| crystal | theory | ΔE‡ from the separately adsorbed reactants [eV] |
|---|---|---|
| CH2CHC(C)O + O → CHCHC(C)O + OH reaction with all species adsorbed on Ru(10-15) | RPBE//rev-vdW-DF2 | 2.03 |